Simulation summary

Within r²SCAN, In2SnMoO8 [No. 65] is found to have a ΔEf of -1.86 eV/atom.
Nb2Ir2GaSb [No. 122] was studied in r²SCAN, where its ΔEf equals -0.68 eV/atom.
Within r²SCAN, Ca3Pt2 [No. 164] is found to have a ΔEf of -0.87 eV/atom.
KCaInCl4 [I4mm] was studied in r2SCAN+rVV10, where its ΔEf equals -2.09 eV/atom.
Within r²SCAN, La2AgGa3Al4 [P-4m2] is found to have a ΔEf of -0.52 eV/atom.
Within r²SCAN, La3Ni2Si2 [No. 71] is found to have a ΔEf of -0.63 eV/atom.
Na2FeTcF8 [No. 65] was studied in r2SCAN+U, where its ΔEf equals -2.71 eV/atom.
Within r²SCAN, ordered BaMg0.5Zn3.5 [No. 115] is found to have a ΔEf of -0.17 eV/atom.
Within r²SCAN, Li2PdF5 [No. 63] is found to have a ΔEf of -2.30 eV/atom.
Within r²SCAN, BaGeV2O8 [No. 147] is found to have a ΔEf of -2.59 eV/atom.
Y3Rh8Bi [R3m] was studied in r²SCAN, where its ΔEf equals -0.59 eV/atom.
Within r2SCAN+rVV10, YScBr3 [No. 12] is found to have a ΔEf of -1.69 eV/atom.
Within r2SCAN+rVV10, AuInZrTe3 [No. 11] is found to have a ΔEf of -0.59 eV/atom.
RbNpN2 [No. 12] was studied in r²SCAN, where its ΔEf equals -1.08 eV/atom.
Within r²SCAN, Ba3MgRe2N6 [No. 164] is found to have a ΔEf of -0.89 eV/atom.
BaCrSe2 [P4/nmm] was studied in r2SCAN+rVV10, where its ΔEf equals -1.52 eV/atom.
BaY2MnS5 [I4/mcm] was studied in r²SCAN, where its ΔEf equals -2.11 eV/atom.
Within r²SCAN, Sr2Cu7Al12 [No. 147] is found to have a ΔEf of -0.23 eV/atom.
Within r²SCAN, SrRhO3 [No. 140] is found to have a ΔEf of -1.82 eV/atom.
Ti3PdZn2 [No. 99] was studied in r²SCAN, where its ΔEf equals -0.35 eV/atom.
ZnPuF6 [No. 225] was studied in r²SCAN, where its ΔEf equals -3.32 eV/atom.
Within r²SCAN, LaTa2O5N [No. 4] is found to have a ΔEf of -3.05 eV/atom.
Within r2SCAN+U, Ba2Fe(HP2O7)(P2O7) [No. 1] is found to have a ΔEf of -2.64 eV/atom.
CaNi4Ga6 [No. 187] was studied in r²SCAN, where its ΔEf equals -0.40 eV/atom.